{"formula": "MgHgSe2", "sg": "P-6m2", "xc": "HSE03", "calculated electronic band gap [eV]": 0.00}